[transition-state theory on rev-vdW-DF2//r2SCAN+rVV10] TiN(111) capped by 1 ML O in the next-layer N positions, with one in three O bearing H, reaction C5H13O3Si* + H2 → C5H14O3Si + H* at a full inhibitor layer of trimethoxy(propyl)silane (bound by Si(nPr)(OMe)3 + H* → SiC5H13O2* + CH4O; 1.8 per nm²), supercell area 1.62 nm², p_gas = 10 Pa (remark: r2SCAN+rVV10 missed its lab check on layers' densities and losses): Arrhenius activation energy of the reaction from the adsorbed state at 250 °C = 2.50 eV, log10 of the forward rate constant from the adsorbed state (s⁻¹) at 250 °C = -13.5, log10 of the backward rate constant (s⁻¹) at 250 °C = 1.1, Ea,des of the gaseous product at 250 °C (Arrhenius) = 1.05 eV, common logarithm of k_des in s⁻¹ for the volatile product at 250 °C = 9.4, log10 of the reaction probability at 250 °C = -26.3